First-principles data

Q: What does harmonic transition-state theory on RPBE//rev-vdW-DF2 give for the reaction SiH3SiH2* → SiH3* + SiH2* on W(110) (remark: the path may rise further; the barrier may be far too high, as the path may not begin at the reactant's lowest pose; only an estimate, as no saddle converged; further bonds break past the saddle)?
A: The log10(k_rev/s⁻¹) at 300 °C, per site at unit coverages is -6.4.

Task: estimate the harmonic transition-state theory on optB88-vdW//rev-vdW-DF2 result for Si–I bond scission (SiI* → I* + Si*) on Si-terminated C54-TiSi2(111) (remark: the same calculation in rev-vdW-DF2 missed its lab check on barriers; the surface itself rearranges; the saddle is mainly another motion than the bond's breaking).
Answer: log10(k_rev/s⁻¹) at 300 °C, per site at unit coverages 7.1